Simulation summary

optB88-vdW run on WRu3Si4 in R3, +1.5% shear strain between [11-20] and [1-100] finished: D(E) averaged from about 0.2 eV below to about 0.2 eV above E_F = 0.581 states/eV per atom
LDA+SOC run on PdTe₂ in P-3m1, no. 164, uniaxial strain ε = +1% along [11-20] finished: D(E) averaged from about 0.2 eV below to about 0.2 eV above E_F = 0.515 states/eV per atom, average Fermi velocity = 5.828 10⁵ m/s
DFT (r2SCAN) run on YHf₂Al₆ in P6/mmm, no. 191 finished: D(E) averaged from about 0.2 eV below to about 0.2 eV above E_F = 0.311 states/eV per atom
DFT (r2SCAN) run on TiAg₂ in P6/mmm, no. 191 finished: D(E) averaged from about 0.2 eV below to about 0.2 eV above E_F = 0.806 states/eV per atom, average Fermi velocity = 3.992 10⁵ m/s, ΔE (vs. P4/nmm phase) = 142.1 meV atom⁻¹
DFT (r2SCAN) run on rock-salt ZnTe in Fm-3m finished: D(E) averaged from about 0.2 eV below to about 0.2 eV above E_F = 0.465 states/eV per atom, average Fermi velocity = 6.199 10⁵ m/s, ΔE relative to the ZB phase = 341.3 meV atom⁻¹
DFT (r2SCAN) run on BaLaZn₂Si₂ in P-3m1, no. 164, (0001)-plane biaxial strain: +2% finished: D(E) averaged from about 0.2 eV below to about 0.2 eV above E_F = 0.538 states/eV per atom, strain energy per atom = 8.489 meV atom⁻¹, average in-plane stress (σ_xx + σ_yy)/2 (tensile > 0) = 2.692 GPa
DFT (r2SCAN) run on Ag₅Cu₃ in P4/mmm, no. 123 finished: D(E) averaged from about 0.2 eV below to about 0.2 eV above E_F = 0.266 states/eV per atom
r²SCAN+D3(BJ)-ATM+SOC run on TaNb3Au2 in Amm2, on the lattice of TaMo3Au2 finished: D(E) averaged from about 0.2 eV below to about 0.2 eV above E_F = 0.510 states/eV per atom
optB88-vdW run on Sc3As2S in Immm finished: D(E) averaged from about 0.2 eV below to about 0.2 eV above E_F = 0.320 states/eV per atom
DFT (r2SCAN) run on V₄SnB₂Se in P-6m2, no. 187 finished: D(E) averaged from about 0.2 eV below to about 0.2 eV above E_F = 0.554 states/eV per atom
hybrid DFT (HSE06) run on YPdAu4 in F-43m finished: D(E) averaged from about 0.2 eV below to about 0.2 eV above E_F = 0.482 states/eV per atom
hybrid DFT (HSE06) run on Cd₆Si₂N in Fm-3m, no. 225 finished: D(E) averaged from about 0.2 eV below to about 0.2 eV above E_F = 0.274 states/eV per atom
DFT (LDA) run on Co₂HfSi₂ in I4/mmm, no. 139 finished: D(E) averaged from about 0.2 eV below to about 0.2 eV above E_F = 0.501 states/eV per atom
DFT (LDA) run on RuCo₂Ni₂ in R-3m, no. 166, (0001)-plane biaxial strain: +1.6% finished: D(E) averaged from about 0.2 eV below to about 0.2 eV above E_F = 1.364 states/eV per atom, spin polarisation in the vicinity of the Fermi level = -36.63 %, largest atomic spin magnetic moment = 1.613 Bohr magnetons
PBEsol+SOC run on PtCuAl₆ in P4/mmm, no. 123 finished: D(E) averaged from about 0.2 eV below to about 0.2 eV above E_F = 0.393 states/eV per atom
hybrid DFT (HSE06) run on Ta₃W₂Co in P4/mmm, no. 123 finished: D(E) averaged from about 0.2 eV below to about 0.2 eV above E_F = 0.522 states/eV per atom, Voigt–Reuss–Hill shear modulus = 79.76 GPa, VRH Young's modulus = 216.3 GPa, C11 = 388.7 GPa, C12 = 217.6 GPa, C13 = 152.3 GPa
WC run on TiMo₄ in R-3m, no. 166 finished: D(E) averaged from about 0.2 eV below to about 0.2 eV above E_F = 0.542 states/eV per atom
DFT (LDA) run on AgInGa in Ima2, no. 46 finished: D(E) averaged from about 0.2 eV below to about 0.2 eV above E_F = 0.375 states/eV per atom
r²SCAN+rVV10+SOC run on CrB-type ScSi in Cmcm finished: D(E) averaged from about 0.2 eV below to about 0.2 eV above E_F = 0.478 states/eV per atom, average Fermi velocity = 4.564 10⁵ m/s
PBEsol+SOC run on Gd₂MnFe₂ in Immm, no. 71, 5 GPa finished: D(E) averaged from about 0.2 eV below to about 0.2 eV above E_F = 1.068 states/eV per atom, largest atomic spin magnetic moment = 6.848 Bohr magnetons, magnitude of the largest atomic orbital magnetic moment = 0.020 Bohr magnetons
hybrid DFT (HSE06) run on TaMoRu₃Rh₃ in P-6m2, no. 187 finished: D(E) averaged from about 0.2 eV below to about 0.2 eV above E_F = 0.497 states/eV per atom
rVV10 run on Sn₃Se₄Te₂ in P-3m1, no. 164, uniaxial strain ε = +1.6% along [11-20] (remark: doubtful: it relaxed to a cell whose proportions differ from the given one's by over 8%) finished: D(E) averaged from about 0.2 eV below to about 0.2 eV above E_F = 0.399 states/eV per atom, strain energy per atom = 1.013 meV atom⁻¹, uniaxial stress (+ tensile, − compressive) = 0.647 GPa
LDA (VWN) run on CoSi in Pnma, no. 62, (001)-plane biaxial strain: -1.2% finished: D(E) averaged from about 0.2 eV below to about 0.2 eV above E_F = 0.521 states/eV per atom
vdW-DF-cx run on Nb₅Cu in Cmmm, no. 65 finished: D(E) averaged from about 0.2 eV below to about 0.2 eV above E_F = 1.062 states/eV per atom
vdW-DF2 run on MgIr2Sn2 in P-3m1 finished: D(E) averaged from about 0.2 eV below to about 0.2 eV above E_F = 0.588 states/eV per atom
DFT (r2SCAN) run on Zr₃WN₄ in Pmm2, no. 25 finished: D(E) averaged from about 0.2 eV below to about 0.2 eV above E_F = 0.379 states/eV per atom
r²SCAN+rVV10 run on RuRh₂Pt in I-4m2, no. 119, uniaxial strain ε = +1.5% along [001] finished: D(E) averaged from about 0.2 eV below to about 0.2 eV above E_F = 1.157 states/eV per atom, average Fermi velocity = 4.650 10⁵ m/s, strain energy per atom = 3.087 meV atom⁻¹, uniaxial stress (+ tensile, − compressive) = 4.939 GPa
mBEEF run on SrPbCu₂O₂S₂ in P3m1, no. 156 finished: D(E) averaged from about 0.2 eV below to about 0.2 eV above E_F = 0.756 states/eV per atom
EV93 run on MgZrNi₂ in Fm-3m, no. 225 finished: D(E) averaged from about 0.2 eV below to about 0.2 eV above E_F = 0.745 states/eV per atom, average Fermi velocity = 4.429 10⁵ m/s
r²SCAN+D3(BJ) run on Sn₂TiSe₄Te₂ in C2/m, no. 12, 1.5 GPa finished: D(E) averaged from about 0.2 eV below to about 0.2 eV above E_F = 0.321 states/eV per atom
DFT (PBEsol) run on SnCoGe in F-43m finished: D(E) averaged from about 0.2 eV below to about 0.2 eV above E_F = 0.506 states/eV per atom, Voigt–Reuss–Hill shear modulus = 35.44 GPa, VRH Young's modulus = 96.84 GPa, C11 = 184.5 GPa, C12 = 89.05 GPa, C44 = 28.99 GPa
SCAN run on ZrW₂Mo₂C₅ in P3m1, no. 156 finished: D(E) averaged from about 0.2 eV below to about 0.2 eV above E_F = 0.355 states/eV per atom